bare GaN(10-10), C atom (bonded to O and Mo; one of 5 alike) of intact adsorbed Mo(CO)6, coverage 1.01 per nm² | r2SCAN+rVV10 | bond length C-O: 1.17 Å | bond length C-Mo: 2.00 Å | height above the adsorbate-free surface's top heavy atom: 2.2 Å
baddeleyite (ZrO2), C at the O position neighboring Y at the Zr position (C_O–Y_Zr), most favourable atomic arrangement for each defect charge | DFT-HSE06 (remark: the supercell may bias an open shell's anisotropy; not checked against measurements) | slope of the formation energy with tensile biaxial strain in the (001) plane (charge 0): -235 meV/% | slope of the formation energy with tensile strain under uniaxial stress along [100] (charge 0): -107 meV/%
non-polar orthorhombic (Pbcn) Hf0.5Zr0.5O2 with Ti on 12.5% of the cation sites, clamped to the polar phase's (111) plane at +2% biaxial strain, in its own lowest orientation, one quasi-random Hf14Zr14Ti4O64 cell | DFT-r2SCAN (remark: not checked against measurements) | energy relative to the polar Pca21 film: 0.7 meV per formula unit
wurtzite ZnO (P63mc), Li on Zn's site next to Na on Zn's site, charge -1, spin 1/2, about C1 symmetry, nucleus: Zn with 4 O at 1.95 to 1.99 Å, 4.7 Å from the atom with the most spin | r2SCAN on HSE06 geometries | quadrupole coupling eQVzz/h of ⁶⁷Zn: -4.78 MHz | net spin on the atom (in its Voronoi cell): 0.009 electrons
Al3Ir (P63/mmc), free-standing 1.07 nm thick (11-20) film, 5 atomic layers, 300 K, current along [1-100], by projection on atomic spheres | DFT-r2SCAN | share of the ballistic conductance (layer 1 from the top, Al/Ir): 25.9 % | share of the ballistic conductance (layer 2 from the top, Al/Ir): 16.2 % | share of the ballistic conductance (layer 3 from the top, Al/Ir): 15.8 %
Si(100) p(2×2) with buckled dimers and no adsorbates, reaction AlCl3 → AlCl2* + Cl* (dissociative adsorption), in-plane supercell area of 1.18 nm² | HSE06-D3(BJ)//r2SCAN+rVV10 (remark: its k-points omit Γ, so the gap may be too wide) | calculated gap of the thin slab with its surface states (before the step): 0.80 eV | highest occupied level of the slab (before the step, relative to vacuum): -5.50 eV | lowest unoccupied level of the slab (before the step, relative to vacuum): -4.70 eV | calculated gap of the thin slab with its surface states (with the products adsorbed): 0.68 eV
cubic diamond (C), S on a lattice site neighboring S on a lattice site (S_C–S_C), charge 0, atom: C with 4 C at 1.54 to 1.59 Å, 2.5 Å from the defect | PBEsol ΔSCF on r2SCAN geometries (remark: such values missed their lab check; one k-point can split like atoms by about 0.3 eV) | core-level C 1s binding-energy shift (relative to the perfect crystal): 0.11 eV
single adatom of W on Ta(110) with one quarter of its top-layer sites taken by Ru | transition-state theory on PBEsol with r2SCAN+rVV10's prefactor (remark: not checked against measurements; the added element's arrangement is assumed) | rate per path of hopping in the easiest direction (25 °C): 3.7e-17 s⁻¹ | rate per path of hopping in the easiest direction (100 °C): 2.5e-11 s⁻¹ | rate per path of hopping in the easiest direction (250 °C): 0.00011 s⁻¹ | rate per path of hopping in the easiest direction (400 °C): 0.53 s⁻¹
4H-SiC, F at the C position neighboring P at the C position (F_C–P_C), 4H polytype, charge +1, spin 1/2, on the quasi-cubic site of C and the quasi-cubic site of C, about C1 symmetry, nucleus: Si with 4 C at 1.87 to 1.90 Å, 2.98 Å from the atom with the most spin | DFT-HSE06 (remark: the isotropic part lacks core polarization) | isotropic ²⁹Si hyperfine coupling a: -23.0 MHz | axial ²⁹Si hyperfine coupling b (A∥ = a + 2b): -1.11 MHz
a-Ga-Zn-O (cation ratio Ga:Zn = 2:1), O atom (bonded to 3 Ga; 3.33 Å from the defect) at interstitial H (charge +1; as a hydroxyl; nearest metals Zn at 2.3 Å, Ga at 2.4 Å, Zn at 2.8 Å, Ga at 3.0 Å and Ga at 3.1 Å) | HSE06 on r2SCAN geometries (remark: such values missed their lab check; a learned potential made the glass) | quadrupole coupling C_Q of ¹⁷O: 5.87 MHz
Rh(Me-amd)(CO)2 adsorbed on Rh(111) precovered with 6.4 CH3 per nm², 1.57 nm² cell, Me-amd: N,N'-dimethylacetamidinate | rev-vdW-DF2 (remark: this method missed its lab check on clean surfaces) | adsorption energy (negative if bound): -2.50 eV
(0001) surface of β-Si3N4 with OH and NH coverages of 6.0 and 6.0 nm⁻², N atom (in C11H24HfN3; bonded to H, 2 C and Hf) of reacted HfCp(NMe2)3 (turned into C11H24HfN3 (with H from the slab, on O)), adsorption density 0.67 nm⁻² | r2SCAN ΔSCF on r2SCAN+rVV10 geometries (remark: not checked against measurements; the surface is metastable, as it has a lower form; other products may be lower) | core-level N 1s binding-energy shift (relative to N bonded to 2 C and Hf in gaseous HfCp(NMe2)3, a mean over 3 such atoms): 2.49 eV | initial-state part of the N 1s shift (relative to N bonded to 2 C and Hf in gaseous HfCp(NMe2)3, a mean over 3 such atoms): 2.75 eV | final-state (screening) part of the N 1s shift (relative to N bonded to 2 C and Hf in gaseous HfCp(NMe2)3, a mean over 3 such atoms): -0.26 eV
Mo (Im-3m), solute Ge on the (110) surface, unreconstructed, with the step along [1-11], on the vicinal (5 4 -1) surface with terraces 11.5 Å wide, one Ge per 8.1 Å of step, with Ge in place of a top-layer Mo atom in the terrace's middle | DFT-PBEsol (remark: converged only to about 0.04 eV) | change in the work function from the clean surface's: -0.01 eV
aqueous cleavage of the Si-O bond of Si(OH)F2-OH by two HF, associative route in 1 M pre-associated etchant with 3 extra explicit solvent waters | DLPNO-CCSD(T)/CBS//B3LYP-D4 plus ωB97M-V/SMD solvation (remark: this method missed its lab check) | Gibbs energy barrier at 25 °C (largest rise from the reactants or any minimum reached first): 49.9 kJ/mol | log10 of the Eyring rate per bond in s⁻¹ (25 °C, 1 mol/L of preassociated etchant): 4.0
GaAl3P4 (P-43m), Co on Al's site, an ordered alloy, with the pure elements as reservoirs | DFT-HSE06 (remark: a hybrid suits this metal reservoir poorly; not checked against measurements) | formation energy with Fermi level in mid gap: 1.28 eV | most stable charge with Fermi level in mid gap: -1 e | formation energy with Fermi level at valence band top (charge +1): 1.99 eV | formation energy with Fermi level at valence band top (charge 0): 2.07 eV | formation energy with Fermi level at valence band top (charge -1): 2.44 eV
α-cristobalite SiO2(101) with 4.9 single silanols per nm², O atom (in C2H6OSSb; bonded to C and Sb; accepting an H bond from O) of the adsorbed product of the step O-Sb(OEt)2* + H2S → O-Sb(OEt)(SH)* + EtOH (earlier: Sb(OEt)3 binds at O-H and loses OEt as EtOH), coverage 0.61 per nm² | PBEsol ΔSCF on r2SCAN+rVV10 geometries (remark: not checked against measurements; the product may have lower forms; less sure, as electrons probably drifted into a level that the hole pulls down) | core-level O 1s binding-energy shift (relative to O bonded to C and Sb in gaseous Sb(OEt)3): 0.33 eV
(2×1) reconstruction of clean Ge(001), band of the scissor of SiH2 bonded to Ge and Si (mixed with the antisymmetric deformation of SiH3 bonded to Si; one mode per cell) at the reacting site after the step Si2H6(g) → Si2H5* + H* (at neighbouring atoms of two dimers in one row (bare Ge and bare Ge)), in-plane cell area of 2.6 nm² | r2SCAN+rVV10 (remark: not checked against measurements; the product may have lower forms) | infrared intensity (per cell, field normal to the surface): 3.3 km/mol
wurtzite GaN co-doped with Mg (12.5% of cation sites) and Sn (12.5% of cation sites), zero stress, one Ga36Mg6Sn6N48 SQS supercell, coherent switching path through the planar layered-hexagonal structure | DFT (LDA) (remark: not checked against measurements) | switching barrier: 362.7 meV per formula unit | energy of the reversed state relative to the start, with the dopants left in place: -2.2 meV per formula unit | spontaneous polarization (half the charge switched along c): 129.8 μC/cm²
a-In-Ga-O (cation ratio In:Ga = 2:1), In atom (bonded to 6 O at 2.13 to 2.38 Å), undefected host, quenched structure no. 3 | HSE06 on r2SCAN geometries (remark: such values missed their lab check, which had only other elements; a learned potential made the glass) | quadrupole coupling C_Q of ¹¹⁵In: -98 MHz
YF3(010), reaction Y(HCOO)3* → Y vacancy + Y(HCOO)3(g) at a top Y atom (originally bonded to 8 F), 1.66 nm² cell | rev-vdW-DF2//r2SCAN+rVV10 (remark: not checked against measurements; a state may be metastable) | desorption energy of the etch product: 5.35 eV
reactant adduct in the vapor-phase protolysis step Hf(CH3O)3(NH2) + NH3 → Hf(CH3O)2(NH2)2 + CH3OH, S = 0 | ωB97M-V//ωB97X-D3(BJ) (remark: not checked against measurements) | enthalpy at 298 K relative to the separated reactants: -61.8 kJ/mol
bare Cu(111), C atom (bonded to 3 H and Cl) of intact adsorbed CH3Cl, coverage 1.14 per nm² | r2SCAN on r2SCAN+rVV10 geometries | Bader charge of C (ground state): 0.04 e | Bader charge of C (with the core hole, counting its charge): -0.98 e | adsorbate's gain of Bader electrons with the core hole (which overstates the charge transfer): 0.66
gaseous Si(vinyl)Cl3, name: trichloro(vinyl)silane | binary-encounter-Bethe (BEB) theory on G0W0 levels//ωB97X-D3(BJ) (remark: not checked against measurements) | electron energy at the peak of the ionization cross section: 70 eV
hydroxylated monoclinic HfO2(-111), with 2.3 terminal OH, 2.3 bridging OH and 2.3 H2O per nm², reaction O-H* + Hf(NEtMe)4 → O-Hf(NEtMe)3* + HNEtMe (first ligand exchange), 1.31 nm² cell | r2SCAN+rVV10 (remark: this method missed its lab check on barriers) | transition-state energy (relative to the separated reactants): -1.49 eV | reverse barrier (from the adsorbed products): 0.21 eV